Calculated properties

O₆Si₂Sn (C2/c), S in an interstitial position by r²SCAN, against HSE06's band edges → defect's donor level, below the conduction-band bottom 2.76 eV, defect's acceptor level, above the valence-band top 4.26 eV, defect's deepest level, from the nearer band edge 2.49 eV
cristobalite-like GeSe2 (I-42d), interstitial P by r²SCAN+rVV10, against HSE06's band edges → defect's donor level, below the conduction-band bottom 1.49 eV, defect's acceptor level, above the valence-band top 0.89 eV, defect's deepest level, from the nearer band edge 0.89 eV
Sr3Ga4O9 (P-1), interstitial Li by r²SCAN, against HSE06's band edges → defect's donor level, below the conduction-band bottom 0.21 eV, defect's deepest level, from the nearer band edge 0.21 eV
Mo₂O₇Zn (P2₁), Cu substitutional on Zn by r²SCAN, against HSE06's band edges → defect's donor level, below the conduction-band bottom 3.66 eV, defect's acceptor level, above the valence-band top 3.47 eV, defect's deepest level, from the nearer band edge 1.38 eV
AsIn₄P₃ (P4̄3m), Al in an interstitial position by a hydrogen-like model (on r²SCAN+rVV10's band mass) (remark: a hydrogen-like estimate) → defect's donor level, below the conduction-band bottom 0.01 eV
Ag₂GeHgS₂Te₂ (C2), Pd in an interstitial position by r²SCAN+rVV10, against HSE06's band edges → defect's donor level, below the conduction-band bottom 0.82 eV, defect's deepest level, from the nearer band edge 0.04 eV
Te2SeO7 (Pmn21), Mn on Se's site by r²SCAN+rVV10, against HSE06's band edges → defect's donor level, below the conduction-band bottom 3.26 eV, defect's acceptor level, above the valence-band top 1.52 eV, defect's deepest level, from the nearer band edge 1.96 eV, peak of the defect's emission 1.10 eV, defect's classical barrier to capture 0.21 eV
realgar (arsenic monosulfide) (P2₁/c), As self-interstitial by r²SCAN+rVV10, against HSE06's band edges → defect's donor level, below the conduction-band bottom 1.61 eV, defect's acceptor level, above the valence-band top 1.10 eV, defect's deepest level, from the nearer band edge 1.10 eV